| Crystal | Theory | Remark | Result |
|---|---|---|---|
| a-Si0.75Al0.19B0.06O1.875 | r²SCAN+rVV10 | a learned potential made the glass | density 2.273 g/cm³; Young's modulus 67.7 GPa; mean coordination of the cations 3.97; mean bond length 1.631 Å; formation energy -2.95 eV/atom |
| a-Zn0.65Sn0.35O1.35 | r²SCAN+rVV10 | a learned potential made the glass | density 6.083 g/cm³; Young's modulus 107 GPa; mean coordination of the cations 4.85; mean bond length 2.022 Å; formation energy -1.65 eV/atom |
| amorphous Ta50Te50 oxide | r²SCAN with HSE06's shift | a learned potential made the glass | computed Tauc gap 3.95 eV; refractive index at 633 nm 2.160 |
| a-Si0.68Sr0.32OxNy (N/(N+O) = 0.68) | r²SCAN | a learned potential made the glass | static dielectric constant 9.92 |
| a-Hf0.28Zn0.14Te0.58O1.86 | r²SCAN+rVV10 | a learned potential made the glass | density 6.256 g/cm³; Young's modulus 61.1 GPa; mean coordination of the cations 4.63; mean bond length 2.009 Å; formation energy -1.91 eV/atom |
| a-Si0.75Ca0.25O1.75 | r²SCAN | a learned potential made the glass | static dielectric constant 5.90 |
| a-Ge39Se38Si23 | r²SCAN with HSE06's shift | a learned potential made the glass; this method failed a lab check: Tauc gap, between like materials | computed Tauc gap 0.942 eV |
| amorphous Si95N5 at 2.368 g/cm³ | r²SCAN | a learned potential made the glass | static dielectric constant 15.9 |
| amorphous Hf50Si34Zr16 oxide | r²SCAN+rVV10 | a learned potential made the glass | density 6.252 g/cm³; Young's modulus 106 GPa; mean coordination of the cations 5.42; mean bond length 1.986 Å; formation energy -3.42 eV/atom |
| a-Al0.47Hf0.2Zr0.19Si0.14O1.765 | r²SCAN with HSE06's shift | a learned potential made the glass | computed Tauc gap 5.52 eV; refractive index at 633 nm 1.867 |
| a-S11Sb56Te33 | r²SCAN with HSE06's shift | a learned potential made the glass | refractive index at 1550 nm 5.257 |
| B24Fe56Si9Y11 amorphous alloy | r²SCAN | a learned potential made the glass | density 6.212 g/cm³; mean coordination 11.3; mean bond length 2.543 Å; formation energy -0.0932 eV/atom |
| a-Ge19Te81 | r²SCAN with HSE06's shift | a learned potential made the glass; this method failed a lab check: Tauc gap, between like materials | computed Tauc gap 0.554 eV |
| amorphous B49H30N21 at 2.272 g/cm³ | r²SCAN+rVV10 | a learned potential made the glass | Young's modulus 274 GPa; mean coordination 4.56; mean bond length 1.659 Å; formation energy -0.318 eV/atom; pressure 9.7 GPa |
| a-Zr0.76Hf0.15Al0.09O1.955 | r²SCAN | a learned potential made the glass | static dielectric constant 22.6 |
| a-Al0.29Pb0.25Te0.46O1.605 | r²SCAN+rVV10 | a learned potential made the glass | density 5.678 g/cm³; Young's modulus 43.3 GPa; mean coordination of the cations 4.34; mean bond length 2.068 Å; formation energy -1.74 eV/atom |
| amorphous Zr60La18Nb13Ta9 oxide | r²SCAN with HSE06's shift | a learned potential made the glass | computed Tauc gap 4.64 eV; refractive index at 633 nm 2.167 |
| a-In0.5Sn0.29Zn0.21O1.54 | r²SCAN+rVV10 | a learned potential made the glass | density 6.660 g/cm³; Young's modulus 119 GPa; mean coordination of the cations 5.45; mean bond length 2.103 Å; formation energy -1.75 eV/atom |
| a-Hf0.83Sr0.09Si0.08OxNy (N/(N+O) = 0.47) | r²SCAN with HSE06's shift | a learned potential made the glass | computed Tauc gap 3.34 eV; refractive index at 633 nm 2.357 |
| a-As30Sb38Se32 | r²SCAN+rVV10 | a learned potential made the glass | density 5.415 g/cm³; Young's modulus 26.9 GPa; mean coordination 2.81; mean bond length 2.648 Å; formation energy -0.0212 eV/atom |
| a-As8Ge24Se68 | r²SCAN with HSE06's shift | a learned potential made the glass; this method failed a lab check: Tauc gap, between like materials | computed Tauc gap 1.73 eV |
| amorphous Si83Zr9Al8 oxide | r²SCAN with HSE06's shift | a learned potential made the glass | computed Tauc gap 6.36 eV; refractive index at 633 nm 1.500 |
| amorphous As23Sb23Se54 | r²SCAN | a learned potential made the glass | static dielectric constant 17.2 |
| a-Si0.83Zr0.17OxNy (N/(N+O) = 0.32) | r²SCAN with HSE06's shift | a learned potential made the glass | computed Tauc gap 4.21 eV; refractive index at 633 nm 1.764 |
| a-Hf0.43La0.25Ta0.25Si0.07O2 | r²SCAN+rVV10 | a learned potential made the glass | density 7.780 g/cm³; Young's modulus 106 GPa; mean coordination of the cations 6.30; mean bond length 2.172 Å; formation energy -3.53 eV/atom |
| amorphous Al31Ti24Si23Hf22 oxide | r²SCAN+rVV10 | a learned potential made the glass | density 4.537 g/cm³; Young's modulus 106 GPa; mean coordination of the cations 4.92; mean bond length 1.882 Å; formation energy -3.27 eV/atom |
| a-Ge10Sb24Se66 | r²SCAN with HSE06's shift | a learned potential made the glass | refractive index at 1550 nm 2.977 |
| amorphous Hf57Zr43 oxynitride with 20% N | r²SCAN+rVV10 | a learned potential made the glass | density 7.947 g/cm³; Young's modulus 147 GPa; mean coordination of the cations 6.29; mean bond length 2.139 Å; formation energy -3.25 eV/atom |
| a-B0.54Si0.31Ti0.15O1.73 | r²SCAN with HSE06's shift | a learned potential made the glass | computed Tauc gap 4.82 eV; refractive index at 633 nm 1.592 |
| amorphous Zr94Sc6 oxide | r²SCAN | a learned potential made the glass | static dielectric constant 23.4 |
| a-Si0.64Al0.21Y0.15O1.82 | a learned potential | - | density 2.739 g/cm³; number density 70.38 atoms/nm³; mean coordination of the cations 4.386 |
| amorphous Co76Hf13Zr11 | r²SCAN | a learned potential made the glass | density 9.691 g/cm³; mean bond length 2.660 Å; formation energy -0.0590 eV/atom |